Computed values

Formula, Space group, Functional, Remark, Compression modulus [GPa]
monoclinic Cs2RbI3Br6, #12, PET-OMat-S (machine-learned potential), -, 7
hexagonal TiCu3, #194, PBEsol, -, 157
cubic Cr4Ru8BeSn3, #221, r2SCAN, not the ground state, 204
tetragonal Ag2Cu3, #139, PET-OMAD-S (machine-learned potential), -, 134
orthorhombic La3Y5ScGa6, #22, PET-MAD-S 1.6 (machine-learned potential), -, 54
Pb3S2I2, C2/m, PET-OMat-S (machine-learned potential), -, 15
monoclinic KMgCuSe2, #13, PET-OMat-S (machine-learned potential), -, 19
orthorhombic Zr2Pd2Au, #63, PBEsol, -, 156
monoclinic Fe2PtCo5Ni, #8, EAM (force field), -, 174
MoRu3, P63/mmc, r2SCAN, -, 320
trigonal PdPt2NiGe2, #156, MACE-MPA-0 (machine-learned potential), -, 144
monoclinic SrV2O6, #12, r2SCAN, doubtful: two programs disagree under PBEsol, 79
CsAlSe2, Ama2, PET-MAD-S 1.6+D3(BJ) (machine-learned potential), -, 15
triclinic MgTaZnSn, #2, PBEsol, -, 105
rhombohedral In3GaAl2P3Sb2As, #146, PET-OMat-S (machine-learned potential), -, 51
Ca3PBr3, Pm-3m, vdW-DF2, -, 36
orthorhombic ordered CsFe2Sb0.5P1.5, #38, PET-OMat-S (machine-learned potential), -, 35
monoclinic SrSnS2, #11, PET-OMat-S (machine-learned potential), -, 41
tetragonal NbSn2, #140, PET-OMat-S (machine-learned potential), -, 87
monoclinic Sc4SbTeS2, #10, HSE06, -, 86
Rb2Al2Se3S, P1, PET-MAD-S 1.6 (machine-learned potential), -, 17
monoclinic Sr5CaSSe3Te2, #8, SevenNet-0 (machine-learned potential), -, 38
orthorhombic Sr4Cu4BiSb3, #44, PBEsol, -, 52
MoCuRu3Ni3, Pmm2, PET-OMat-S (machine-learned potential), -, 217